Computed values

r2SCAN+rVV10 predicts that TbRbS<sub>2</sub> (space group I4/mcm, tetragonal) (remark: 4f moments left out) has a magnetization M of 0.00 μ_B/atom.
DFT (r2SCAN) predicts that CsSbO<sub>2</sub> (space group C2/c, monoclinic) has a magnetization M of 0.00 μ_B/atom.
r2SCAN+rVV10 gives HgSrKSb (space group F-43m, cubic) a magnetization M of 0.00 μ_B/atom.
hybrid DFT (HSE06) gives ZnLu<sub>8</sub>Sr<sub>3</sub>O<sub>16</sub> (space group Pm, monoclinic) a magnetization M of 0.00 μ_B/atom.
r2SCAN+rVV10 predicts that Th<sub>2</sub>SbTe<sub>4</sub> (space group P4<sub>2</sub>/nmc, tetragonal) has a magnetization M of 0.00 μ_B/atom.
DFT (PBE) predicts that W<sub>5</sub>Si<sub>3</sub> (pentatungsten trisilicide) (space group I4/mcm, tetragonal) has a magnetization M of 0.00 μ_B/atom.
r2SCAN+U predicts that Ni<sub>2</sub>ZnF<sub>9</sub> (space group P1, triclinic) has a magnetization M of 0.08 μ_B/atom.
DFT (r2SCAN) predicts that Ce3AlCl3 (space group Pm-3m) has a magnetization M of 0.16 μ_B/atom.
DFT (r2SCAN) gives ZrCsF<sub>5</sub> (space group P4/mmm, tetragonal) a magnetization M of 0.00 μ_B/atom.
r2SCAN+rVV10 gives Ba2ScHO3 (space group I4mm) a magnetization M of 0.00 μ_B/atom.
DFT (r2SCAN) predicts that ScMgLaBaTe<sub>5</sub> (space group Cmc2<sub>1</sub>, orthorhombic) has a magnetization M of 0.00 μ_B/atom.
DFT (r2SCAN) gives Fe<sub>2</sub>Li<sub>11</sub>N<sub>7</sub> (space group P1, triclinic) a magnetization M of 0.00 μ_B/atom.
DFT (r2SCAN) predicts that Eu<sub>2</sub>HF<sub>3</sub> (space group P4/nmm, tetragonal) (remark: the magnetic order is undecided) has a magnetization M of 2.33 μ_B/atom.
r2SCAN+rVV10 predicts that AuCsCl<sub>3</sub> (space group Pm-3m, cubic) has a magnetization M of 0.00 μ_B/atom.
DFT (PBE) gives ScRbO<sub>2</sub> (space group R-3m, rhombohedral) a magnetization M of 0.00 μ_B/atom.
DFT (r2SCAN) predicts that Li3Ni3CoO8 (space group R-3m) has a magnetization M of 0.13 μ_B/atom.